r2SCAN+U gives FeS2O6 in P-1, no. 2 a shear modulus μ of 19.2 GPa, a Young's modulus (Y) of 48.5 GPa, a lateral contraction ratio ν of 0.26, a ρ_calc of 2.76 g/cm^3, a bulk modulus −V(∂P/∂V) of 30.5 GPa and a universal elastic anisotropy (AU) of 1.6. DFT (r2SCAN) predicts that LiSrBO3 in P2_1/c, no. 14 has a shear modulus μ of 33.7 GPa, a Young's modulus (Y) of 87.2 GPa, a lateral contraction ratio ν of 0.29, a ρ_calc of 3.63 g/cm^3, a bulk modulus −V(∂P/∂V) of 56.9 GPa and a universal elastic anisotropy (AU) of 3.1. DFT (r2SCAN) predicts that the Ca-Mg-In compound Ca5MgIn6 in Immm, no. 71 has a shear modulus μ of 20.6 GPa, a Young's modulus (Y) of 52.5 GPa, a lateral contraction ratio ν of 0.27, a ρ_calc of 4.63 g/cm^3, a bulk modulus −V(∂P/∂V) of 38.5 GPa and a universal elastic anisotropy (AU) of 2.7. DFT (r2SCAN) predicts that SrCaZn10 in Pmmm has a shear modulus μ of 41.6 GPa, a Young's modulus (Y) of 104 GPa, a lateral contraction ratio ν of 0.25, a ρ_calc of 6.14 g/cm^3, a bulk modulus −V(∂P/∂V) of 67.9 GPa and a universal elastic anisotropy (AU) of 0.31.